Computed values

Formula & System & Method & Fe 3d share of the extra electron's orbital in the rearranged anion [%] & C 2p share of the extra electron's orbital in the rearranged anion [%] & C 2s share of the extra electron's orbital in the rearranged anion [%] & O 2p share of the extra electron's orbital in the rearranged anion [%] & Share of the extra electron's orbital in the rearranged anion that lies outside the free atoms' occupied shells [%] & Root-mean-square radius of the extra electron's orbital in the rearranged anion [Å] \\
\hline
gaseous Fe(CO)3(NCMe) & name: (acetonitrile)tricarbonyliron & ωB97M-V//ωB97X-D3(BJ) & 67 & 11 & 10 & 4 & 4 & 1.4 \\